First-principles data

Q: What does DD-PBE0 on HSE06 geometries give for the C-vacancy pair (C_B–V_B) in c-BN (charge state 0, S = 1, approximately Cs symmetry)?
A: The total spin population on the B atoms is -0.03 electrons, the total spin population on the C atoms is 0.00 electrons and the total spin population on the N atoms is 2.03 electrons.